optB86b-vdW run on (10-10) Au1 Sb1 Sn2 surface in R-3m, 7.3 Å thick film (remark: doubtful: it includes the strain energy of another functional's geometry) finished: surface formation energy = 0.58 J m-2
GGA-PBEsol run on (110) Ga2 Ta3 Zr1 surface in Fmm2, 8.9 Å thick film finished: surface formation energy = 2.38 J m-2
r2SCAN meta-GGA run on (100) As1 Na1 O4 Zn1 surface in I-4, 10.2 Å thick film finished: surface formation energy = 0.67 J m-2
r2SCAN+rVV10 run on (100) Cr3 Pd7 surface in C2/m, 13.5 Å thick film (remark: not the ground state; doubtful: it includes the strain energy of another functional's geometry) finished: surface formation energy = 2.00 J m-2